crystal, space group, system, theory, result, observed
AsBaK, P6̄2m, lattice fixed to that of KBaSb, HSE06 hybrid DFT, theoretical smallest direct gap 0.847 eV; hole conductivity effective mass (directional harmonic mean) 0.364 m0, -
Ni7Cu3, C2/m, -, r2SCAN meta-GGA, magnetization M 0.39 μB/atom, "Cu0.3Ni0.7 (alloy): saturation moment per atom 0.17 μB (150 K, 23.4 nm thick film, at 4.5 kOe, polarized neutron reflectometry)"
Cu₃InSe₂, C2/m, -, HSE06 hybrid DFT, theoretical smallest direct gap 0.880 eV; hole conductivity effective mass (directional harmonic mean) 0.433 m0, -
C₂₀H₂₀S₂, P1̄, -, DFT-LDA, conduction-band effective mass 2.24 m0, -